DFT results

* HfBa₂Se₄ (I4/mmm), (100) face, d_slab = 7.7 Å: HSE06 ionization potential 4.7 eV
* ordered Mg₀.₅Cd₀.₅O (Pmmn), (010) face, d_slab = 4.5 Å: PBEsol ionization potential 5.1 eV
* AuRbSeS₂ (C2/c), (100) face, d_slab = 12.1 Å: LDA ionization potential 4.9 eV
* Al₅PAsSb₃ (R3m), (112̄0) face, d_slab = 6.3 Å: r²SCAN ionization potential 5.3 eV